- Sc$_{6}$CuIn$_{5}$ (#65): DFT (r2SCAN) formation enthalpy -0.47 eV per atom
- MgNiZn3 (P1): DFT (r2SCAN) formation enthalpy -0.16 eV per atom
- Y8C3NSe3 (R-3m): DFT (r2SCAN) formation enthalpy -1.36 eV per atom
- Ca$_{2}$InSn (#123): DFT (r2SCAN) formation enthalpy -0.64 eV per atom
- Y2RhSi (Amm2): DFT (r2SCAN) formation enthalpy -0.89 eV per atom
- Ba$_{4}$As$_{2}$I (#166): r2SCAN+rVV10 formation enthalpy -1.46 eV per atom
- LiPb2SbTe4 (P2/m): r2SCAN+rVV10 formation enthalpy -0.47 eV per atom
- Ba$_{2}$Pd$_{3}$ZnSb$_{4}$ (#115): r2SCAN+rVV10 formation enthalpy -0.82 eV per atom